- LaYNiCu in F4̄3m: r2SCAN position of the reflectivity dip 460 nm, minimum reflectance of the dip 38 %
- Pd₂ZnIn₂ in P3̄m1: r2SCAN position of the reflectivity dip 670 nm, minimum reflectance of the dip 45 %